First-principles data

Formula & Space group & System & Theory & Static relative permittivity & observed \\
\hline
Na$_{2}$PdH$_{6}$ & Fm$\bar{3}$m & - & GGA-PBEsol & 7.6 & - \\
Zn$_{3}$PI$_{3}$ & Pm & -1.2% [100] uniaxial strain & r²SCAN & 9.0 & - \\
Na$_{2}$LaYTe$_{4}$ & P2/m & - & r²SCAN & 14.3 & - \\
Cs$_{2}$Na$_{3}$LiF$_{6}$ & C2 & - & r²SCAN & 8.8 & - \\
Cs$_{2}$Te & Pnma & - & r²SCAN & 8.5 & - \\
Li$_{2}$InBr$_{3}$ & P$\bar{4}$m2 & 4 GPa & LDA & 13.9 & - \\
TiO$_{2}$(B) & - & - & GGA-PBEsol & 31.7 & TiO2 (phase not stated): static permittivity 100 (typical value) \\
CdCN$_{2}$ & R$\bar{3}$m & +3.6% [11$\bar{2}$0]/[1$\bar{1}$00] shear strain & r²SCAN & 11.1 & - \\
Cs$_{3}$AgO & P6$_{3}$/mmc & - & r²SCAN & 10.0 & - \\
CdGa$_{4}$P$_{4}$Se & R3m & -1% [0001] uniaxial strain & r²SCAN & 11.4 & - \\
BaSrTa$_{2}$N$_{2}$O$_{4}$ & I4mm & - & r²SCAN+D3(BJ)-ATM & 34.1 & - \\
CaB$_{2}$HfO$_{6}$ & R$\bar{3}$c & - & r²SCAN & 10.4 & - \\
Ba$_{2}$LuAsO$_{6}$ & Fm$\bar{3}$m & - & r²SCAN & 18.9 & - \\
NaAlS$_{2}$ & R3m & - & GGA-PBEsol & 11.7 & - \\
Ba2ZrPtO6 & Fm-3m & - & GGA-PBEsol & 20.4 & - \\
Ga$_{2}$Se$_{2}$Te & I4$_{1}$md & ε$_{biax}$ = +4.5% in the (100) plane & r²SCAN & 8.7 & - \\
PdSeO4 & C2/c & +1.2% uniaxial strain along [100] & GGA-PBEsol & 6.3 & - \\
KHIBr & P6$_{3}$mc & - & r²SCAN & 7.4 & - \\
CsLiS & P4/nmm & - & GGA-PBEsol & 9.3 & - \\
Sr$_{2}$SeH$_{2}$ & I4/mmm & +4.5% [110]/[001] shear strain & LDA & 12.2 & - \\
RbAlO2 & I-42d & - & GGA-PBEsol & 9.7 & - \\
Mg3ZnSe4 & R-3m & - & r²SCAN & 29.9 & - \\
Ba$_{4}$In$_{2}$AlGaO$_{10}$ & Imm2 & - & GGA-PBEsol & 17.9 & - \\
RbAgF6 & R-3m & at 1.5 GPa & r²SCAN & 4.3 & - \\